Computed values

compound & space group & system & functional & average outward relaxation of the first-neighbor shell around the defect [Å] & maximum host-atom displacement [Å] \\
\hline
layered MoLiO$_{2}$ & R-3m & $\mathrm{Li_{Mo}}^{×}$, 28 atoms/cell & r2SCAN meta-GGA & -0.098 & 0.227 \\
Mg2CdZnS4 & P3m1 & neutral Zn vacancy (site 2 of 2), 48-atom cell & GGA-PBEsol & 0.098 & 0.200 \\
GaIn$_{4}$ScN$_{6}$ & P3 & $\mathrm{Ga_{In}}^{×}$ (site 1 of 2), 36 atoms/cell & HSE06 hybrid DFT & -0.155 & 0.167 \\
Nb$_{3}$Ti$_{2}$CN$_{4}$ & P-6m2 & $\mathrm{Vac_{C}}^{×}$, 40 atoms/cell & r2SCAN meta-GGA & 0.105 & 0.107 \\
Rh$_{2}$MgSi & Fm-3m & $\mathrm{Si_{Mg}}^{×}$, 32 atoms/cell & r2SCAN meta-GGA & -0.102 & 0.102 \\
BiTl$_{2}$LaSe$_{4}$ & P2/m & $\mathrm{Bi_{Tl}}^{×}$ (site 1 of 2), 32 atoms/cell & r2SCAN meta-GGA & -0.205 & 0.230 \\
InGa7P6Sb2 & Pm & neutral In-on-Sb antisite (next to 3 Ga and 1 In), 32-atom cell & r2SCAN meta-GGA & 0.011 & 0.105 \\
Pd$_{5}$ScSb & P4/mmm & $\mathrm{Sc_{Sb}}^{×}$, 28 atoms/cell & r2SCAN meta-GGA & 0.005 & 0.029 \\
anatase TiO$_{2}$ & - & $\mathrm{Vac_{O}}^{×}$, 30 atoms/cell & r2SCAN meta-GGA & 0.061 & 0.134 \\
In4P3As & Pmm2 & neutral In vacancy (next to 1 As and 3 P), 32-atom cell & r2SCAN meta-GGA & -0.193 & 0.354 \\
AlCu$_{2}$Hf & P6$_{3}$/mmc & $\mathrm{Al_{Hf}}^{×}$, 32 atoms/cell & r2SCAN meta-GGA & -0.074 & 0.097 \\
K2MgCoH6 & P-3 & neutral K vacancy, 30-atom cell & r2SCAN meta-GGA & 0.132 & 0.232 \\
Hg$_{2}$Cd$_{2}$STe$_{3}$ & Pmm2 & $\mathrm{Vac_{Te}}^{×}$ (site 2 of 3), 32 atoms/cell & GGA-PBEsol & -0.146 & 0.906 \\
Zn$_{5}$Mg$_{3}$S$_{5}$Te$_{3}$ & P3m1 & $\mathrm{Vac_{Zn}}^{×}$ (site 4 of 5), 48 atoms/cell & r2SCAN meta-GGA & 0.039 & 0.329 \\
AlCu$_{14}$Au & Amm2 & $\mathrm{Vac_{Cu}}^{×}$ (site 2 of 7), 48 atoms/cell & r2SCAN meta-GGA & -0.026 & 0.042 \\
NbW2ReSe8 & Imm2 & neutral Re-on-Se antisite (site 1 of 4), 24-atom cell & r²SCAN+rVV10 & -0.045 & 0.100 \\